First-principles data

formula & case & functional & remark & oxygen K-edge absorption threshold shift ΔE relative to the same atom in the absence of the defect [eV] & ΔE_centroid (O K-edge XAS, relative to the same atom without the defect) [eV] \\
\hline
amorphous InGaZnO4 of low density (4.75 g/cm³) & O atom (neighbours Ga at 1.88 Å (which has 4 O), Ga at 1.95 Å (4 O), Ga at 2.02 Å (4 O); 1.68 Å from the defect) at an O vacancy (charge +2; the missing O was bonded to 1 In and 2 Ga; nearest metals Ga at 1.9 Å, Ga at 2.0 Å, In at 2.4 Å, Ga at 3.3 Å and Ga at 3.5 Å) & r²SCAN with a full core hole & such values missed their lab check; a learned potential made the glass & 0.19 & -0.11 \\